Calculated properties

B on Si's site with added H near the interface of SiO2 on the polar faces of 4H-SiC, 3.7 Å into the 4H-SiC from interface 1, the Si face, (0001), of 4H-SiC against SiO2 by HSE06 (remark: one site in one model; one charge is only metastable; this method missed its lab check) -> 0/-1 CTL referenced to the 4H-SiC VBM 3.51 eV